DFT results

Task: estimate the HSE06 ΔSCF on r2SCAN geometries result for Li_Be–V_O in wurtzite BeO (charge -1, atom: Be with 3 O at 1.66 to 1.69 Å, 1.6 Å from the defect) (remark: such values missed their lab check, which had only other elements).
Answer: core-level Be 1s binding-energy shift (relative to the perfect crystal) -1.28 eV

Q: What does r2SCAN ΔSCF give for Be_Si–Cl_C in 4H-SiC (4H polytype, charge -1, on the Si site with 4 C at 1.88 to 1.89 Å and the C site with 4 Si at 1.88 to 1.90 Å, atom: Be with 3 C at 1.81 Å and 1 Cl at 2.22 Å, part of the defect) (remark: such values missed their lab check, which had only other elements)?
A: The core-level Be 1s binding-energy shift (relative to Be on Si's site at charge -2) is 1.17 eV.

Task: estimate the r2SCAN ΔSCF result for Be on Ga's site next to Te on As's site in CuAu-I ordered InGaAs2 (P-4m2) (In and Ga in alternate (001) planes (the real alloy is mostly random), charge 0, atom: Be with 3 As at 2.27 to 2.29 Å and 1 Te at 2.56 Å, part of the defect) (remark: such values missed their lab check, which had only other elements; one k-point can split like atoms by about 0.3 eV).
Answer: core-level Be 1s binding-energy shift (relative to Be on Ga's site at charge -1) 0.43 eV

Task: estimate the r2SCAN ΔSCF result for Be on In's site next to O on P's site in zinc-blende InP (F-43m) (charge 0, atom: Be with 3 P at 2.14 Å, part of the defect) (remark: such values missed their lab check, which had only other elements; one k-point can split like atoms by about 0.3 eV).
Answer: core-level Be 1s binding-energy shift (relative to Be on In's site at charge -1) 0.56 eV